First-principles data

Calculations on RuCoIr2Si8 (space group P2/m) with DFT-PBE yield an enthalpy of formation of -0.42 eV per atom. With LAK, we obtain for Ga7P5As2 (space group R3m) (remark: doubtful: it includes the strain energy of another functional's geometry) an enthalpy of formation of -0.54 eV per atom. Calculations on Sr2SnNbO6 (space group P4/mmm) with DFT (r2SCAN) yield an enthalpy of formation of -2.74 eV per atom. With LAK, we obtain for Sn2GeSiO6 (space group R3) (remark: doubtful: it includes the strain energy of another functional's geometry) an enthalpy of formation of -2.04 eV per atom. Calculations on Au2AgSn (space group P-6m2) with PET-OMat-S (machine-learned potential) yield an enthalpy of formation of -0.05 eV per atom. Calculations on CdZn3O4 (space group P3m1) with DFT-PBEsol yield an enthalpy of formation of -1.34 eV per atom. With DFT-PBEsol, we obtain for MgZn7O8 (space group Pm) an enthalpy of formation of -1.64 eV per atom. Calculations on LaYAl2O6 (space group P4/mmm) with DFT-PBEsol yield an enthalpy of formation of -3.39 eV per atom. With DFT-PBEsol, we obtain for Pb2RuSnO6 (space group I4/m) an enthalpy of formation of -1.23 eV per atom. With PBE+D3(BJ), we obtain for WTaSeTe3 (space group P3m1) an enthalpy of formation of -0.27 eV per atom. Calculations on Li2Ga2SSe3 (space group P3m1) with PBE+D3(BJ) yield an enthalpy of formation of -0.59 eV per atom. Calculations on Na6Cr2O7 (space group Pc) with PBE+U yield an enthalpy of formation of -1.92 eV per atom. Calculations on GeSi3O8 (space group P-4m2) with PBEsol+D3(BJ) (remark: doubtful: it includes the strain energy of another functional's geometry) yield an enthalpy of formation of -2.40 eV per atom. With DFT-PBE, we obtain for CdSnO2 (space group P4mm) (remark: doubtful: it includes the strain energy of another functional's geometry) an enthalpy of formation of -0.91 eV per atom. With rev-vdW-DF2, we obtain for HfTiNb2N4 (space group P2/m) (remark: doubtful: it includes the strain energy of another functional's geometry) an enthalpy of formation of -1.57 eV per atom. Calculations on AlGaAs2 (space group Cm) (ordered Cm structure with 44% unlike-atom pairs) with SCAN (remark: doubtful: it includes the strain energy of another functional's geometry) yield an enthalpy of formation of -0.48 eV per atom. With DFT-PBEsol, we obtain for c-Na3PSe4 (remark: doubtful: it includes the strain energy of another functional's geometry) an enthalpy of formation of -0.73 eV per atom. Calculations on Ga4TeSeS2 (space group P3m1) with PBE+D3(BJ) yield an enthalpy of formation of -0.54 eV per atom. Calculations on PrRe2Fe6Ni4 (space group Immm) with DFT-PBE yield an enthalpy of formation of 0.00 eV per atom. Calculations on ScBN2 (space group P-6m2) with rev-vdW-DF2 yield an enthalpy of formation of -0.10 eV per atom. With rev-vdW-DF2, we obtain for NaLuBiI (space group P4/mmm) (remark: doubtful: it includes the strain energy of another functional's geometry) an enthalpy of formation of -0.97 eV per atom. Calculations on BaPtAs (space group P213) with DFT-PBE yield an enthalpy of formation of -0.98 eV per atom. Calculations on Sn2GeSi5 (space group P3m1) with DFT (LDA) (remark: doubtful: it includes the strain energy of another functional's geometry) yield an enthalpy of formation of 0.14 eV per atom. Calculations on Ge4SSe2Te (space group Pm) with rSCAN (remark: doubtful: it includes the strain energy of another functional's geometry) yield an enthalpy of formation of -0.14 eV per atom.